1. Sc3GaO (P63/mmc), (10-10) surface, 21.0 Å film: r2SCAN work function 4.0 eV
2. RhCoAl$_{2}$ (Fm-3m, cubic), $\mathrm{V_{Rh}}^{×}$ defect, 32-site supercell, all Δμ = 0 relative to the elemental phases: r²SCAN+rVV10 defect formation energy 2.4 eV
3. Pt$_{2}$Sn$_{3}$(10-11) (R-3c, rhombohedral), 11.1 Å thick film: PBEsol calculated band gap 0.0 eV
4. Ti2Te2P (R-3m), sheet, 2 layers: LDA density of states within about 0.2 eV of the Fermi level 0.468 states/eV per atom
5. Cu3Ag2Zn (Cmmm): rMS-RPBEl calculated band gap 0.0 eV
6. V$_{10}$Mo(100) (C2/m, monoclinic), 15.9 Å thick film: HSE06 work function 3.6 eV
7. Mn$_{2}$FeGaC (P4/mmm, tetragonal), $\mathrm{V_{Fe}}^{×}$ defect, 30-site supercell, all Δμ = 0 relative to the elemental phases: MACE-MPA-0 (machine-learned potential) defect formation energy 1.0 eV
8. Ni$_{7}$SiAl$_{8}$ (Fd-3m, cubic), two widely spaced dopants: r2SCAN density of states within about 0.4 eV of the Fermi level 0.322 states/eV per atom, interaction energy of the pair (negative for attraction) 0.421 eV
9. HgAs$_{2}$ (P-3m1, trigonal), $\mathrm{Al_{Hg}}$ defect, with 16.7% aluminum: PBEsol lattice constant a 3.552 Å, lattice constant c 6.547 Å, mean distance from the doped site to its 6 nearest neighbours 2.961 Å, change in volume per atom 8.101 %
10. Rh$_{3}$AuZn$_{4}$ (Pmmm, orthorhombic), $\mathrm{Ag_{Au}}$ defect, sublattice concentration 1/4: r²SCAN+rVV10 density of states within about 0.4 eV of the Fermi level 0.315 states/eV per atom
11. Ti$_{5}$VGa$_{6}$ (Immm, orthorhombic): r2SCAN lattice constant a 3.914 Å, lattice constant b 7.904 Å, lattice constant c 11.73 Å, density 6.482 g/cm³, mean distance to the nearest neighbour 2.749 Å, shortest distance between two atoms 2.725 Å
12. Bi3InTe6 (Cmc21), (010) surface, 7.6 Å film: LDA ionization potential 5.3 eV
13. MgCd$_{2}$HgTe$_{4}$ (I-42m, tetragonal), $\mathrm{Hg_{Mg}}^{×}$ defect, 40-site supercell, all Δμ = 0 relative to the elemental phases: PBEsol defect formation energy 1.3 eV
14. InAl$_{4}$P$_{3}$As$_{2}$ (Imm2, orthorhombic): PET-MAD-S 1.6 (machine-learned potential) elastic Debye temperature 399.6 K
15. α-CTa2 (P-3m1), (11-20) surface, 6.2 Å film: r2SCAN work function 3.6 eV
16. Sr$_{2}$AgGa$_{4}$Ge$_{3}$ (C222, orthorhombic): SOGGA density of states within about 0.4 eV of the Fermi level 0.302 states/eV per atom